TaW4N5 (space group P-6m2), O substituting for N (site 1 of 3), 1 in 20 by HSE06 (remark: doubtful: the cells may differ in a second way, such as a distortion that only some of them made, so their differences needn't come from the stated change) → density of states within about 0.4 eV of the Fermi energy 0.305 states/eV per atom
RhBiSe (space group P2<sub>1</sub>3, cubic), Ru<sub>Rh</sub>, 1 in 8 by r2SCAN (remark: doubtful) → substitution energy 1.07 eV
ZrTi<sub>3</sub>Pd<sub>12</sub> (space group P4/mmm, tetragonal), neutral Va<sub>Pd</sub> (site 4 of 5), 32-atom cell, from the pure elements by r²SCAN+SOC (remark: doubtful: it includes the strain energy of another functional's geometry) → energy of formation 2.17 eV
Pt<sub>3</sub>Pd<sub>2</sub>Ga (space group C2/m, monoclinic), (0 1 0) face, 8.4 Å film by PBEsol → electron work function 5.09 eV
Ti6C5O (space group C2/m), (010) surface, 4.5 Å film by PBEsol → electron work function 4.05 eV
KLi2Sb (space group Pmmn) by r2SCAN → hole eff. mass (directional harmonic avg.) 0.391 m₀, isotropic shear modulus μ (Hill approximation) 12.06 GPa, E<sub>Hill</sub> 29.45 GPa, max. Γ phonon freq. (computed cell) 401.7 cm^-1, ν (Hill average) 0.221, longitudinal acoustic velocity (polycrystalline average) 3.576 km s⁻¹
SrPt<sub>4</sub>Ga<sub>2</sub> (space group P4<sub>2</sub>/mnm, tetragonal) by MGGAC → density of states within about 0.4 eV of the Fermi energy 0.363 states/eV per atom
V<sub>8</sub>Cr (space group I4/mmm, tetragonal), (1 0 0) face, 4.4 Å film by HSE06 → density of states within about 0.2 eV of the Fermi energy 0.629 states/eV per atom
Ba<sub>2</sub>PdCu<sub>3</sub>Sb<sub>4</sub> (space group P-4m2, tetragonal), neutral Va<sub>Ba</sub>, 30-atom cell, from the pure elements by PBEsol → energy of formation 3.84 eV
Ba<sub>2</sub>SnTe<sub>3</sub> (space group P-3m1, trigonal) by MACE-MPA-0 (machine-learned potential) → bulk modulus K 31 GPa
Co3NiSiGe (space group Pmn21) by SOGGA → calculated band gap E<sub>g</sub> 0.00 eV
MgInAlO4 (space group Cm), neutral O interstitial, 28-atom cell, from the pure elements by PBEsol → energy of formation 1.37 eV
CrSi (space group P4/nmm), neutral C interstitial, 32-atom cell, Cr-rich by PBEsol → energy of formation 1.99 eV
MnCr2TaO8, (010) film, about 10 Å thick (on the ordered crystal's own axes), with S for the outermost O by PBEsol+DMFT (remark: doubtful: the cells may differ in a second way, such as a distortion that only some of them made, so their differences needn't come from the stated change) → largest paramagnetic-state d-shell local moment at long times 3.640 μ_B, max. d-shell μ<sub>inst</sub> 3.759 μ_B
Ti7VSi8 (space group Pmmm), Ta substituting for Ti (site 5 of 5), 1 in 14 by r2SCAN → density of states within about 0.4 eV of the Fermi energy 0.593 states/eV per atom
Ti<sub>3</sub>Cu<sub>4</sub>Al<sub>2</sub> (space group P-3m1, trigonal), (11-20) face, 6.4 Å film by r2SCAN → electron work function 4.27 eV